Computed values

crystal, symmetry, theory, isochoric specific heat capacity (298 K) [J g⁻¹ K⁻¹]
CsBeF3, Pnma, DFT-r2SCAN, 0.489
CdRhF₆, R3̄, DFT-r2SCAN, 0.511